Simulation summary

We ran r2SCAN molecular dynamics on the O recoil in InGaZnO₄ (IGZO) (layered, Ga/Zn-ordered structure, axes b < a < c, bonded to 3 In and 1 Zn, 182-atom cell at 0 K, kicked along [-0.74 1 -0.52], 51° from pointing at a bonded neighbour, on a line that passes 0.7 Å from the Ga atom 3.8 Å ahead, one trajectory after a recoil of 17.2 eV) (remark: may be off, as a trajectory didn't conserve energy well) and found that its time at which the potential energy reaches its maximum is 130.5 fs, its PKA displacement at the potential energy maximum is 2.52 Å, its minimum Ga–Ga distance reached in the cell is 2.77 Å, its minimum Ga–In distance reached in the cell is 3.05 Å, its minimum Ga–O distance reached in the cell is 1.49 Å and its minimum Ga–Zn distance reached in the cell is 2.89 Å.